DFT results

- fcc Cu(111) under a thin melt-quenched AlN layer, layer of 43 atoms per nm², mean of 2 samples, 89 Å² surface cell: r2SCAN (remark: a learned potential made the layer) mean Cu-Al bond length between added atoms and the substrate 2.81 Å, mean Cu-N bond length between added atoms and the substrate 2.21 Å